First-principles data

We ran rev-vdW-DF2 on an ordered monolayer of the phosphonic acid C11H25O3P (R-PO(OH)2 → RPO3H* + H*, R = undecyl, H* on a surface anion) on bare GaN(10-10) (3.04 molecules per nm², 1 per cell) (remark: not checked against measurements; protons moved, so the layer isn't quite the equation's product) and found that its ΔE_rxn per molecule (vs uncoated surface + gas, negative if favourable) is -5.93 eV and its area-normalized reaction energy with respect to the uncoated substrate and the vapor (negative values favorable) is -18.0 eV/nm².
When a vacancy on the Ge sublattice (VGe) in α-quartz germanium(IV) oxide (space group P3121) (total spin moment of 0 μB in the -2 charge state and 1 μB in the -3 charge state, with a metastable structure in the -2 charge state) is calculated with HISS (remark: a lower electronic state was found; one charge is never the lowest (negative U); an unsure charge correction; one vibration describes it poorly; from an extrapolated curve; such values missed their lab check), the Huang-Rhys parameter for charge state -3, from the relaxed geometry of charge state -2 is 42.
We ran LAK on r2SCAN geometries on an In atom (bonded to 5 O; 3.09 Å from the defect) at an O vacancy with one H 2.2 Å away (charge -1; as H on metal; the missing O was bonded to 4 Zn; the metals nearest to the vacant site are Zn at 1.6 Å, Zn at 1.6 Å, Zn at 1.9 Å, Zn at 2.3 Å and Zn at 3.4 Å) in a-In-Zn-O (cation ratio In:Zn = 1:5) (remark: such values missed their lab check, which had only other elements; a learned potential made the glass; it may ionize in a larger cell; metals trap two of the electrons, and in HSE06 such forms are almost never as stable as charge +1; the sign means little, as η is near 1) and found that its ¹¹⁵In nuclear quadrupole coupling constant (C_Q) is -118 MHz.
When Mo-doped Σ3 (111)[1-10] symmetric tilt grain boundary of fcc Ir (substituting for Ir on the boundary plane, one solute atom per 0.77 nm²) is calculated with r2SCAN (remark: this method missed its lab check), the energy of the segregated solute minus that of the solute on a substitutional site in bulk Ir is -0.07 eV.
We ran r2SCAN on the H–O complex (H_i–O_i) in A-lanthanum sesquioxide (charge +1, at a 6-fold site of O, C1 symmetry, local vibrational mode: the 3rd highest of 4, mainly a stretch of O-O) (remark: its lab check passed, but had no case like this) and found that its ω_harm is 915 1/cm, its harmonic LVM frequency with the defect's ¹⁶O replaced by ¹⁸O is 890 1/cm and its harmonic wavenumber ν̃ with oxygen-18 substituted for one oxygen-16 atom at a distance of 1.46 Å from the defect's oxygen is 889 1/cm.
When Bi substituting for Al in hexagonal Al1 C1 V2 (space group P63/mmc) is calculated with optB86b-vdW on r2SCAN geometries (remark: not checked against measurements; may not be converged with the cell's size), the defect formation energy of dissolved Bi, chemical potentials fixed by bulk Bi and bulk Al is 1.72 eV.
When the gas-phase dissociative electron attachment e⁻ + Y(NH2)(NMe2)2 → Y(NH2)(NMe2)⁻ + NMe2 is calculated with CCSD(T)//ωB97X-D3(BJ) (remark: not checked against measurements), the thermochemical threshold at 0 K is 2.72 eV.
We ran r2SCAN+rVV10 on the band of the torsion of OH bonded to Si (mixed with the bend of OH bonded to Hf; one mode per cell) at the reacting site after the step Hf-O-H* + Ti(OMe)4 → Hf-O-Ti(OMe)3* + MeOH (earlier: HfCl4 binds at O-H and loses Cl as HCl, then H2O replaces the grafted group's Cl with OH, releasing HCl (three times)) on α-cristobalite SiO2(101) with 4.9 single silanols per nm² (1.6 nm² cell) (remark: the product may have lower forms) and found that its contribution of the assigned motion to the band is 60 %.
When 3C-SiC:Ti (F-43m, [Ti] = 3.0×10²¹ cm⁻³, 6.25% of C sites) (neutral impurities periodically arranged on sites of 3m symmetry, undoped crystal's r2SCAN cell dimensions, no spin-orbit interaction) is calculated with TASK on r2SCAN geometries (remark: not checked against measurements; the conduction band edge is ill-defined), the energy of the lowest split conduction-band-edge level in the doped crystal relative to the undoped edge is -0.822 eV, the Bloch spectral weight of the lowest-lying level of the split CB edge is 33 %, the shift of the second-lowest split CBM level upon doping is 0.434 eV and the spectral weight of the second-lowest CBM-derived level is 45 %.
We ran HSE06 ΔSCF on r2SCAN+rVV10 geometries on a surface As atom (bonded to 2 Ga and As; 1.0 Å above the adsorbate-free surface's top heavy atom) beside reacted N2O (split into N2 (with no bond to the surface) and O (on Ga)) on bare, unpassivated (110) GaAs (adsorbed at an areal density of 0.74/nm²) (remark: its lab check passed, but had no case like this; its calibration, in a metal, may not carry over; other products may be lower) and found that its As 3d5/2 core-level binding energy (CLBE, from the surface's pre-adsorption vacuum level, aligned to one measured peak) is 45.76 eV.
When the aqueous cleavage of the Si-N bond of Si(NH2)3-NH2 (a cluster model of silicon nitride) by F⁻ (4 further explicit waters, etchant at 1 mol/L, associative path) is calculated with ωB97M-V/C-PCM//B3LYP-D4 (remark: this method missed its lab check; ωB97M-V's Si-N barriers are far below those from measured etch rates), the activation free energy at 25 °C (largest rise from the reactants or any earlier minimum) is 61.3 kJ mol⁻¹ and the lg(k/s⁻¹) per bond from Eyring theory at 25 °C and c(etchant) = 1 mol/L is 2.1.
When an O atom (bonded to 2 Si at 1.61 to 1.65 Å with an angle of 162°; 4.6 Å from the defect's centre; 0.6 Å into the amorphous SiO2 from the interface) at a Si vacancy with added H (charge +1; 3.1 Å into the Si from the interface) in a stack of SiO2 on Si(001) (model 3) is calculated with PBEsol ΔSCF on HSE06 geometries (remark: atoms' shifts narrowly missed their lab check; one small model of the interface; atoms move off their sites), the ΔEB(O 1s) referenced to the average line position inside the a-SiO2 layer without the defect is 0.07 eV, the O 1s binding energy shift due to initial-state effects, relative to the line averaged over the interior of the amorphous SiO2 before the defect is introduced is 0.90 eV and the final-state shift ΔEFS(O 1s) vs. the mean line inside a-SiO2 without the defect is -0.83 eV.
When an Ir atom occupying an Al lattice site (IrAl) in zinc-blende aluminum monophosphide (chemical potentials referenced to the elemental phases) is calculated with HSE06 (remark: a hybrid suits this metal reservoir poorly; not checked against measurements), the midgap formation energy is 2.67 eV, the q minimizing the formation energy E_f(q) at EF = Eg/2 above the VBM is 0.00 e, the formation energy E_f of the defect with charge +2 for a Fermi level at the top of the valence band is 1.35 eV, the formation energy E_f of the defect with charge +1 for a Fermi level at the top of the valence band is 1.69 eV, the formation energy E_f of the defect with charge 0 for a Fermi level at the top of the valence band is 2.67 eV and the formation energy E_f of the defect with charge -1 for a Fermi level at the top of the valence band is 4.24 eV.
We ran r2SCAN-D4//ωB97X-D3(BJ) on the addition reaction MoOCl3 + SiH2Cl2 → Mo(SiH2ClO)Cl4 in the gas phase (remark: not checked against measurements) and found that its activation enthalpy at 298 K relative to the separated reactants on the doublet surface is 45.7 kJ mol⁻¹.
We ran PBEsol on HSE06 geometries on the Sn–Sr complex (SnHf–SrHf) in monoclinic hafnium(IV) oxide (space group P21/c) (charge -1, spin 1/2, about C1 symmetry, nucleus: Sr with 7 O at 2.27 to 2.52 Å, part of the defect, 4.45 Å from the atom with the most spin) (remark: this charge is never the stable one) and found that its atomic spin population (Voronoi partitioning) is 0.013 electrons.
We ran r2SCAN on Pmc21 MgZnO2 doped with 1.3×10^21 cm^-3 F on O sites (3.12% substitution) (ordered alloy, periodic array of neutral dopants, site beside 2 Mg and 2 Zn, at the undoped r2SCAN lattice, site symmetry m, no spin-orbit coupling) (remark: the same calculation in HSE06 missed its lab check; another form is close in energy, and other methods may prefer it) and found that its calculated Δ(EC − EV) of the pristine host with the same density n of jellium-compensated electrons is -0.030 eV, its optical band gap widening (undoped host, same electron concentration, jellium background) is 1.085 eV, its optical effective mass of the undoped host with the same number of electrons added in a jellium background is 0.505 m_0 and its bare plasma energy of the jellium-doped host at the same electron density is 1.90 eV.
When the band of the symmetric N-C stretch of CH3 bonded to N (one mode per cell) at the reacting site after the step SiMe3(NMe2) → SiMe3* + NMe2* on clean Cu(111) (simulation cell of 0.9 nm²) is calculated with rev-vdW-DF2 (remark: the product may have lower forms), the average length of the bonds undergoing the stretching vibration is 1.469 Å.
We ran TASK on a regular Si-Si bond with added NH near the interface of Si4O5N2 on Si(001) (0.1 Å into the amorphous Si4O5N2 from interface 2) (remark: one site in one model; shallow levels aren't counted; a lower structure may be missing; the passivant doesn't stay bonded at the defect; the defect moves or rebonds away from this site) and found that its defect charge stable across the Si bandgap is 0.00 e.
When the Sr–vacancy complex (SrZr–VO) in monoclinic zirconium(IV) oxide (space group P21/c) (charge 0, on the O site with 3 Zr at 2.05 to 2.16 Å, atom: Sr with 7 O at 2.28 to 3.07 Å, part of the defect) is calculated with r2SCAN ΔSCF (remark: such values missed their lab check, which had only other elements), the Sr 3d XPS chemical shift vs. Sr on the Zr site (q = -2) is 1.39 eV, the initial-state contribution to the Sr 3d core-level shift relative to substitutional Sr on the Zr site in charge state -2 is 1.36 eV and the Sr 3d XPS shift due to final-state effects (referenced to strontium substituting for zirconium in the -2 charge state) is 0.03 eV.
When perovskite-type SrTiO3 in which neodymium replaces 6 of the strontium atoms and aluminum replaces 6 of the titanium atoms in 8 formula units (one quasi-random cell, stress-free, space group Amm2, pseudocubic axes a ≤ b ≤ c) is calculated with PBEsol (remark: not checked against measurements; omits the quantum motion that keeps real SrTiO3 non-polar; includes local shifts around the defects), the site-averaged Ti polar displacement δa is 0.000 Å, the mean Ti polar displacement ⟨ub⟩ is 0.016 Å, the mean polar off-centring of titanium along the c axis is 0.016 Å and the ionic polarization P_ion (nominal charges) is 0.9 μC/cm².
We ran HSE06 on defect complex of an oxygen vacancy and an added hydrogen atom near the a-Al2O3/a-In3GaZn2O8 heterointerface (at a depth of 1.3 Å in amorphous Al2O3 from interface 1) (remark: one site in one model; the defect moves or rebonds away from this site; a lower state of another sort isn't counted; a lower structure may be missing; the passivant doesn't stay bonded at the defect; binding against interstitial H probably comes from the glass's unlike sites, not an attraction; includes a wider rearrangement of the stack; not checked against measurements) and found that its binding energy of H relative to interstitial H at 5.8 Å into the amorphous Al2O3, positive for bound, EF at the a-In3GaZn2O8 midgap is 0.67 eV.
When a Cd atom occupying an In lattice site (CdIn) in bixbyite diindium trioxide (6-coordinate In site, mean In–O bond length 2.19 Å, spin-only moments 2 μB (charge +1) and 1 μB (charge 0)) is calculated with DD-r2SCAN (remark: the same atoms are lower as another defect; the host itself traps this carrier about as well), the (+1/0) donor level above the valence band is 1.03 eV and the donor ionization energy (+1/0) is 2.49 eV.
When electron-impact ion-pair formation from gas-phase Nb(CH(CH3)2)Cl4, e⁻ + Nb(CH(CH3)2)Cl4 → NbCl4⁻ + (CH3)2CH⁺ + e⁻ is calculated with B2GP-PLYP-D3(BJ)//ωB97X-D3(BJ) (remark: not checked against measurements), the thermochemical threshold at 0 K is 6.40 eV.
We ran rev-vdW-DF2 on an ordered monolayer of the phosphonic acid C18H39O3P (R-PO(OH)2 → RPO3* + H2, R = octadecyl) on clean Ag(111) (surface density 3.97 molecules per nm², 2 in each cell) (remark: this kind of calculation missed its lab check; such changes were mostly too negative) and found that its WF shift vs. uncoated substrate is 0.38 eV.
We ran r2SCAN ΔSCF on an O atom (neighbours Zn at 2.02 Å (which has 5 O), In at 2.03 Å (5 O), In at 2.05 Å (6 O)) in In-Ga-Zn oxide (amorphous, 5:1:3 metal atomic ratio) (melt-quench model no. 5, without defects) (remark: not checked against measurements; a learned potential made the glass) and found that its O 1s core-level binding energy shift relative to the O average in the defect-free film is -0.39 eV.
We ran PBEsol on randomly distributed Cl_Si substitutional defects in TiSi2 (titanium disilicide) (space group Fddd) (2.9 defects per 100 lattice sites, i.e. 4% of the Si sublattice) and found that its typical dNN(Cl–Cl) is 4.85 Å, its typical separation of Cl from its nearest Ti neighbour is 2.47 Å, its typical separation of Cl from its nearest Si neighbour is 2.70 Å, its typical dNN(Ti–Ti) is 3.16 Å, its typical separation of Ti from its nearest Si neighbour is 2.53 Å and its typical dNN(Si–Si) is 2.50 Å.
When Y segregated at the Σ9 (114)[1-10] symmetric tilt grain boundary in bcc Mo (one segregated atom for every 0.84 nm² of boundary) is calculated with PBEsol (remark: only its sign in r2SCAN was checked against measurements), the ΔW_sep per solute atom (Rice-Wang), solute at the most stable site of either fracture surface, negative for embrittlement is -0.80 eV.
When the aqueous cleavage of the Si-N bond of Si(NH2)3-NHBH2 (a cluster model of SiBN) by HF2⁻ (3 further explicit waters, etchant at 1 mol/L, associative path) is calculated with ωB97M-V/SMD//B3LYP-D4 (remark: this method missed its lab check; the change with temperature is unreliable; probably overstates the barrier, as another protonated group would leave first; ωB97M-V's Si-N barriers are far below those from measured etch rates), the Gibbs free energy of activation ΔG‡ at 80 °C for the greatest climb from the reactants or any previously reached minimum (whether or not on the path) is 79.9 kJ mol⁻¹ and the lg(k/s⁻¹) per bond from Eyring theory at 80 °C and c(etchant) = 1 mol/L is 1.1.
We ran PBEsol (partly with r2SCAN force constants) + T-matrix and Boltzmann transport on a Mn atom occupying an In lattice site (MnIn) in InAs (indium monoarsenide) (q = -1, S = 5/2, without phonon–carrier scattering, n_def = 1×10²⁰ cm⁻³) (remark: the same calculation in r2SCAN missed its lab check on dopants that give free carriers; the defect's scattering is probably a little low; leaves out scattering by the defect's spin or reorientation; the change in the bonds probably reaches beyond the atoms calculated; the host's gap nearly or wholly closes in this functional) and found that its mean phonon-defect scattering rate τ⁻¹ at 0.5 THz from the force-constant perturbation VK alone is 0.078 ns⁻¹, its mean phonon-defect scattering rate τ⁻¹ at 1 THz from the force-constant perturbation VK alone is 3.2 ns⁻¹, its mean phonon-defect scattering rate τ⁻¹ at 1.5 THz from the force-constant perturbation VK alone is 31 ns⁻¹ and its mean phonon-defect scattering rate τ⁻¹ at 2 THz from the force-constant perturbation VK alone is 21 ns⁻¹.
We ran ωB97M-V//r2SCAN+rVV10 on Ta(NMe2)5 adsorbed on fluorinated bixbyite Y2O3(111), with 3.1 bridging F per nm² (not dissociated, surface concentration 0.52E14 cm-2) (remark: not checked against measurements) and found that its Ead (negative values indicate attraction to the surface) is -1.51 eV.
We ran ωB97X-D3(BJ) on the reaction of BCl3 with PH3 to form BCl2PH2 and HCl in the gas phase and found that its 298 K reaction entropy at 1 bar is 8.2 J/(mol K) and its ΔZPE of reaction is -1.3 kJ mol⁻¹.
When a Ga atom (with a share of the trapped electrons; neighbours O at 1.86, 1.90 and 1.91 Å; nearest metal In at 2.61 Å; 1.95 Å from the defect) at an O vacancy with one H 4.2 Å away (charge -1; as H on metal; the missing O was bonded to 2 In and 2 Ga; the metals nearest to the vacant site are In at 1.6 Å, Zn at 1.8 Å, Ga at 1.9 Å, Ga at 3.1 Å and Ga at 3.6 Å) in In-Ga-Zn oxide (amorphous, 2:3:1 metal atomic ratio) is calculated with LAK on r2SCAN geometries (remark: such values missed their lab check; a learned potential made the glass; it may ionize in a larger cell; metals trap two of the electrons, and in HSE06 such forms are almost never as stable as charge +1), the ⁷¹Ga NMR quadrupolar coupling parameter C_Q is -13.3 MHz and the quadrupolar asymmetry parameter ηQ is 0.68.